Computed values

CsCl-type AuZn, V<sub>Au</sub> (q = 0), 32-atom cell / PBEsol / average DOS within approximately ±0.4 eV of the Fermi level 0.245 states/eV per atom
NiIrGeSi (Pmm2) / r2SCAN / average DOS within approximately ±0.4 eV of the Fermi level 0.281 states/eV per atom